When Ga<sub>4</sub>TeS<sub>3</sub> (P3m1) ((0001) in-plane biaxial strain of -0.75%) is calculated with rVV10, the lowest zone-center optical phonon frequency (negative if imaginary) is 19.95 1/cm.
When NbGaN<sub>2</sub> (P3m1) is calculated with PBEsol, the lowest zone-center optical phonon frequency (negative if imaginary) is 100.3 1/cm.
When Al<sub>2</sub>SnO<sub>5</sub> (Cmcm) is calculated with PBEsol, the lowest zone-center optical phonon frequency (negative if imaginary) is 121.6 1/cm, the average electronic part of the relative permittivity is 3.541 and the static refractive index n(0) averaged over directions is 1.882.
When Hf2Ti2O (P4/mmm) (+2% uniaxial strain along [110]) is calculated with HSE06, the lowest zone-center optical phonon frequency (negative if imaginary) is 113.8 1/cm.